Crystal  Case  Functional  Remark  Result
bilayer H-MoTe2 at 0° twist with the stacking sequence AbA BcB  under 2 GPa of vertical compressive stress, atomic planes lettered upward, capitals mark anions  HSE06 on r2SCAN+rVV10 geometries  not checked against measurements  ΔE_VB at K (two highest valence bands) 99 meV; average electrostatic potential at the top-layer atoms relative to the bottom-layer atoms -78.7 mV
α-cristobalite SiO2(101) with 4.9 single silanols per nm²  MoO2Cl2 adsorbed on a full inhibitor layer of (dimethylamino)trimethylsilane (bound by SiMe3(NMe2) + H* → SiC3H9* + C2H7N; 2.5 per nm²), less one molecule per cell,, 1.63 nm² cell  transition-state theory on HSE06-D3(BJ)//r2SCAN+rVV10  not checked against measurements; with estimated vibrations  molecular desorption activation energy from the local Arrhenius slope at 400 °C 0.83 eV; log10 k_des (k_des in s⁻¹) for desorption of the intact molecule at 250 °C 10.1; log10 k_des (k_des in s⁻¹) for desorption of the intact molecule at 400 °C 11.9; log10 k_des (k_des in s⁻¹) for desorption of the intact molecule at 550 °C 13.0